Calculated properties

compound & case & theory & remark & ¹⁷O QCC (C_Q) [MHz] \\
\hline
amorphous InGaZnO4 & O atom (bonded to 1 Ga and 2 Zn at 1.87 to 1.91 Å), defect-free, quenched sample 2 & LAK on r2SCAN geometries & such values missed their lab check; a learned potential made the glass & 4.36 \\